{"compound": "SnSi2Ge3", "space_group": "P3m1", "system": "+1% uniaxial strain along [0001]", "method": "GGA-PBEsol", "atomic volume [A^3/atom]": 23.8}